PBE+D3(BJ) predicts that ordered MoSe$_{1.5}$Te$_{0.5}$ (space group P3m1) (+1.2% uniaxial strain along [11-20]) has an elastic strain energy of 1.381 meV/atom and a uniaxial stress (tension positive) of 1.845 GPa.
MACE-MPA-0 (machine-learned potential) predicts that cobalt pentlandite (Co$_9$S$_8$) (+2.25% biaxial strain in the (001) plane, other dimensions held) has an elastic strain energy of 13.28 meV/atom and a half-trace of the in-plane stress tensor (compression negative) of 6.360 GPa.
MEAM (force field) predicts that MnCoNi6 (space group P4/mmm) (-2% uniaxial strain along [110]) has an elastic strain energy of 3.428 meV/atom and a uniaxial stress (tension positive) of -5.101 GPa.
PBE+D3(BJ) predicts that ordered Hf$_{0.5}$Zr$_{0.5}$Cl$_4$ (space group P2) (+1.5% biaxial strain in the (001) plane, other dimensions held) has an elastic strain energy of 0.778 meV/atom and a half-trace of the in-plane stress tensor (compression negative) of 0.480 GPa.
EAM (force field) predicts that Ni$_2$Fe$_3$ (space group P4/mmm) (+2% biaxial strain in the (001) plane) (remark: doubtful: it relaxed to a cell whose proportions differ from the given one's by over 8%) has an elastic strain energy of 2.055 meV/atom and a half-trace of the in-plane stress tensor (compression negative) of 1.482 GPa.
EAM (force field) gives γ′-Co$_3$Ta (+1.5% biaxial strain in the (111) plane) an elastic strain energy of 6.766 meV/atom and a half-trace of the in-plane stress tensor (compression negative) of 5.695 GPa.
GGA-PBEsol gives Sn$_2$NiCu$_2$Ag$_3$ (space group Pmm2) (-1.5% biaxial strain in the (010) plane) (remark: doubtful) an elastic strain energy of 3.899 meV/atom.
PET-OMAD-S+D3(BJ) (machine-learned potential) predicts that ordered W$_{0.5}$Mo$_{0.5}$S$_{1.75}$Te$_{0.25}$ (space group P3m1) (+1.5% biaxial strain in the (0001) plane) has an elastic strain energy of 6.626 meV/atom and a half-trace of the in-plane stress tensor (compression negative) of 4.067 GPa.
PET-MAD-S 1.6 (machine-learned potential) predicts that ordered Hf$_{0.5}$Zr$_{0.5}$SiO$_4$ (space group I-4m2) (+1.6% biaxial strain in the (001) plane) has an elastic strain energy of 6.643 meV/atom and a half-trace of the in-plane stress tensor (compression negative) of 5.847 GPa.
SevenNet-l3i5 (machine-learned potential) predicts that chromous orthosilicate (space group Fddd) (+3% uniaxial strain along [001], other dimensions held) has an elastic strain energy of 9.282 meV/atom and a uniaxial stress (tension positive) of 8.257 GPa.
PET-OMat-S (machine-learned potential) gives ordered In$_{0.75}$Ga$_{0.25}$P$_{0.25}$Sb$_{0.5}$As$_{0.25}$ (space group Pmm2) (-2% uniaxial strain along [001]) an elastic strain energy of 1.747 meV/atom and a uniaxial stress (tension positive) of -0.885 GPa.
SevenNet-0 (machine-learned potential) gives RuNi3Ge3Si (space group Pm) (-1.2% biaxial strain in the (001) plane) (remark: doubtful: it relaxed to a cell whose proportions differ from the given one's by over 8%) an elastic strain energy of 1.505 meV/atom and a half-trace of the in-plane stress tensor (compression negative) of -1.465 GPa.